Compound & Space group & Case & Functional & Remark & Result & measured \\
\hline
LuAgSi & P-62m & +2.25% shear strain between [1-100] and [11-20] & revTPSS & - & density of states within about 0.2 eV of the Fermi level 0.151 states/eV per atom & - \\
WZr2Mo2C5 & R3m, #160 & fixed WTi2Mo2C5 cell & vdW-DF-cx & - & density of states within about 0.2 eV of the Fermi level 0.490 states/eV per atom & - \\
PtCu5Al4 & P3m1, #156 & biaxially strained by -3.6% in the (0001) plane & TM & doubtful & density of states within about 0.2 eV of the Fermi level 0.308 states/eV per atom & - \\
PdNiInSn & P4mm, #99 & -3.6% [001] uniaxial strain & DFT (r2SCAN) & - & density of states within about 0.2 eV of the Fermi level 0.362 states/eV per atom; mean Fermi velocity 6.925 10⁵ m/s; energy relative to the unstrained cell 11.75 meV/atom; uniaxial stress, positive in tension -6.302 GPa & - \\
CoRhPtNi & Pmmm, #47 & - & DFT (r2SCAN) & - & density of states within about 0.2 eV of the Fermi level 0.713 states/eV per atom; mean Fermi velocity 4.608 10⁵ m/s; spin polarisation near the Fermi level -53.64 %; largest spin moment on one atom 2.265 μB & - \\
Sc4RhCu2In & R-3m, #166 & - & DFT (PBEsol) & - & density of states within about 0.2 eV of the Fermi level 0.660 states/eV per atom & - \\
GdNi2P2 & I4/mmm, #139 & +1.6% [100] uniaxial strain & DFT (PBEsol) & - & density of states within about 0.2 eV of the Fermi level 0.345 states/eV per atom; spin polarisation near the Fermi level -2.85 %; largest spin moment on one atom 6.750 μB; energy relative to the unstrained cell 2.486 meV/atom; uniaxial stress, positive in tension 3.702 GPa & - \\
Mg4TaAg5 & P4/mmm, #123 & - & LAK & - & density of states within about 0.2 eV of the Fermi level 0.394 states/eV per atom & - \\
Hf4IrZn3 & Pmmm & - & hybrid DFT (HSE06) & - & density of states within about 0.2 eV of the Fermi level 0.423 states/eV per atom; shear modulus (Hill average) 54.79 GPa; Young's modulus (Hill average) 144.9 GPa; Poisson's ratio (Hill average) 0.322; longitudinal speed of sound in a polycrystal 4.037 km/s; transverse speed of sound in a polycrystal 2.067 km/s & - \\
HfWS4 & C2/m, #12 & - & rev-vdW-DF2 & - & density of states within about 0.2 eV of the Fermi level 0.498 states/eV per atom & - \\
ordered Mo0.5W0.5FeAs2 & Pm, #6 & - & DFT (PBEsol) & - & density of states within about 0.2 eV of the Fermi level 0.568 states/eV per atom; spin polarisation near the Fermi level -53.44 %; largest spin moment on one atom 1.864 μB & - \\
2H-WSSe & P63mc, #186 & - & rev-vdW-DF2 & - & density of states within about 0.2 eV of the Fermi level 0.313 states/eV per atom & - \\
WSTe & Aem2, #39 & fixed HfSTe cell & r²SCAN+rVV10 & - & density of states within about 0.2 eV of the Fermi level 0.424 states/eV per atom & - \\
TaTiRu2 & P4/mmm & - & LDA (VWN) & - & density of states within about 0.2 eV of the Fermi level 1.073 states/eV per atom; mean Fermi velocity 3.091 10⁵ m/s & - \\
diiron silicide & P-3m1, #164 & - & DFT (PBEsol) & - & density of states within about 0.2 eV of the Fermi level 0.584 states/eV per atom; spin polarisation near the Fermi level 52.54 %; largest spin moment on one atom 2.520 μB & - \\
BaPb2 & P6/mmm, #191 & - & rev-vdW-DF2 & - & density of states within about 0.2 eV of the Fermi level 0.691 states/eV per atom; mean Fermi velocity 5.697 10⁵ m/s & - \\
ZrGaAl2 & P4/mmm & - & hybrid DFT (HSE06) & - & density of states within about 0.2 eV of the Fermi level 0.436 states/eV per atom; mean Fermi velocity 7.180 10⁵ m/s; shear modulus (Hill average) 58.44 GPa; Young's modulus (Hill average) 148.0 GPa; elastic constant C11 180.4 GPa; elastic constant C12 80.73 GPa & - \\
Ca5Au4Mg & P4/mmm, #123 & +1.2% [001] uniaxial strain & hybrid DFT (HSE06) & - & density of states within about 0.2 eV of the Fermi level 0.471 states/eV per atom & - \\
manganese monoxide & P63mc, #186 & - & DFT (r2SCAN) & - & density of states within about 0.2 eV of the Fermi level 0.056 states/eV per atom; spin polarisation near the Fermi level 100 %; largest spin moment on one atom 4.498 μB & MnO (Fm-3m): ordered moment 5 μB (for Mn, neutron diffraction) \\
ScAlSi2 & P-3m1 & on the lattice of YAlSi2 & OFR2 & - & density of states within about 0.2 eV of the Fermi level 0.318 states/eV per atom & - \\
TaPd6Zn & P4/mmm, #123 & external pressure of 6 GPa & DFT (PBEsol) & doubtful & density of states within about 0.2 eV of the Fermi level 0.418 states/eV per atom & - \\
Fe2MnNi5 & Pmmm, #47 & - & DFT (PBEsol) & - & density of states within about 0.2 eV of the Fermi level 0.967 states/eV per atom; spin polarisation near the Fermi level -31.16 %; largest spin moment on one atom 2.877 μB & - \\
SrPdSb3 & I4mm & - & r²SCAN+rVV10+SOC & - & density of states within about 0.2 eV of the Fermi level 0.382 states/eV per atom & - \\
MnCo2Pb & Fm-3m, #225 & uniaxial [001] strain of +1.5%, laterally clamped & MS-B86bl & - & density of states within about 0.2 eV of the Fermi level 0.618 states/eV per atom; mean Fermi velocity 3.968 10⁵ m/s; spin polarisation near the Fermi level -4.38 %; largest spin moment on one atom 3.528 μB; energy relative to the unstrained cell 1.725 meV/atom; uniaxial stress, positive in tension 2.872 GPa & - \\